Simulation summary

We ran DFT (LDA) on the (100) surface plane of tetragonal C1 Si7 [I-42m] (12.9 Å thick film) and found that its work function is 4.89 eV.
We ran DFT-PBEsol on neutral Si<sub>Ge</sub> in hexagonal Ge2 Ni3 Si1 Ti3 [P-62m] (27-site supercell, all Δμ = 0 relative to the elemental phases) and found that its formation energy is -0.42 eV.
We ran mTASK on Mg substituting for Ge in Y5Ge3 [P63/mcm] (1 in 12) and found that its density of states within about 0.4 eV of the Fermi level is 0.456 states/eV per atom.
We ran DFT-PBEsol on monoclinic Pt4 S4 Se1 Te3 [Cm] and found that its lattice constant a is 10.24 Å, its lattice constant b is 7.516 Å and its lattice constant c is 8.258 Å.
We ran DFT-PBEsol on Ca4Bi4O8IBr3 [Cm] and found that its electron effective mass is 0.63 electron masses.
When neutral v<sub>Ir</sub> in rhombohedral Ir1 Ni3 Sc2 [R-3m] (24-site supercell, all Δμ = 0 relative to the elemental phases) is calculated with MACE-MPA-0 (machine-learned potential), the formation energy is 2.95 eV.
When trigonal Mn2 O6 Ti1 [P-31m] is calculated with PBEsol+DMFT (remark: not the ground state), the largest lasting moment of a d shell in the paramagnet is 2.891 μB and the largest instantaneous moment of a d shell is 3.103 μB.
When monoclinic Br1 Cs1 Fe1 I2 [C2/m] is calculated with DFT-r2SCAN, the bulk modulus is 8 GPa.
When tetragonal Ga1 Nb1 Zr1 [P4/nmm] is calculated with DFT-r2SCAN, the density of states within about 0.4 eV of the Fermi level is 0.764 states/eV per atom.
We ran r2SCAN+SOC on P<sub>N</sub> (site 4 of 4) in trigonal C1 N4 V1 W4 [P3m1] (1/16 substitution) and found that its density of states within about 0.4 eV of the Fermi level is 0.358 states/eV per atom.
When the (11-20) surface plane of rhombohedral Cl1 F6 K1 [R-3] (3.7 Å thick film) is calculated with TASK, the electron affinity is 5.00 eV.
When the (100) surface plane of tetragonal Au2 Si2 Yb1 [I4/mmm] (10.6 Å thick film) is calculated with DFT-r2SCAN, the calculated band gap is 0.00 eV.
When the (010) surface of PbCdSn2Te4 [C2/m] (4.4 Å film) is calculated with DFT-r2SCAN, the electron affinity is 3.73 eV.
When Hf<sub>Ti</sub> in cubic Al1 Ti2 W1 [Fm-3m] (1/16 substitution) is calculated with rev-vdW-DF2, the density of states within about 0.4 eV of the Fermi level is 0.685 states/eV per atom.
We ran DFT-PBEsol on the (100) surface of ZrAu2 [I4/mmm] (8.9 Å film) and found that its surface energy is 2.01 J/m².
When neutral C<sub>N</sub> (next to 6 Ta) in hexagonal C1 N4 Ta3 V2 [P-6m2] (40-atom simulation cell) is calculated with PBEsol+DMFT, the largest lasting moment of a d shell in the paramagnet is 0.237 μB and the largest instantaneous moment of a d shell is 1.728 μB.
We ran DFT-r2SCAN on the (110) surface plane of tetragonal Mo5 Ta4 Ti1 [P4/mmm] (6.8 Å thick film) and found that its mean distance to the nearest neighbour is 2.738 Å, its distance between the film's outermost nuclei is 4.519 Å and its shortest distance between two atoms is 2.676 Å.
We ran DFT-HSE06 on neutral v<sub>C</sub> in tetragonal C1 Hf4 N4 Zr1 [I4mm] (50-atom simulation cell) and found that its density of states within about 0.4 eV of the Fermi level is 0.240 states/eV per atom.
When the (11-20) surface plane of rhombohedral La1 Rb1 Se2 [R-3m] (8.8 Å thick film) is calculated with HSEsol, the ionization energy is 4.93 eV.
We ran SG4 on neutral v<sub>Ir</sub> (site 1 of 3) in tetragonal Ge3 Ir4 Mg1 Sr2 [P-4m2] (30-atom simulation cell) and found that its density of states within about 0.4 eV of the Fermi level is 0.441 states/eV per atom.
We ran DFT-HSE06 on the (10-10) surface plane of hexagonal Co3 Fe1 Sc2 [P6<sub>3</sub>/mmc] (12.6 Å thick film) (remark: doubtful: it includes the strain energy of another functional's geometry) and found that its surface energy is 1.62 J/m².
When Hf<sub>Ti</sub> (6-fold site) in tetragonal Cu1 Sb2 Ti5 [I4/mcm] (5% Hf substitution) is calculated with r2SCAN-L, the density of states within about 0.4 eV of the Fermi level is 1.145 states/eV per atom.
When the (010) surface plane of orthorhombic O2 Pb1 [Pnnm] (12.5 Å thick film) is calculated with DFT-r2SCAN, the calculated band gap is 0.40 eV. When bulk O2 Pb1 (β, P42/mnm) is measured, the optical gap is 1.7 eV.
We ran DFT-HSE06 on the (100) surface plane of monoclinic As1 Au1 Te1 [C2/m] (11.9 Å thick film) (remark: doubtful: it includes the strain energy of another functional's geometry) and found that its surface energy is 0.13 J/m².